Computed values

compound; symmetry; theory; energy per unit area required to peel a layer from the bulk [meV Å⁻²]; layer exfoliation energy (ΔE_exf) [meV atom⁻¹]; vacuum potential jump across the isolated layer [eV]; out-of-plane distance between a layer's outermost nuclei [Å]
Bi₂TeSe₂; R3m; r²SCAN+rVV10; 19.5; 60; 0.53; 7.12